{"compound": "Ba1 Ca1 O6 Ru1 Sr1", "space_group": "#216", "method": "r2SCAN", "remark": "not the ground state; doubtful: the cell and its end members may not have kept one structure", "ΔE_mix vs. Fm3̄m Ba₂CaRuO₆ and Fm3̄m Sr₂CaRuO₆ [meV/atom]": 3.518}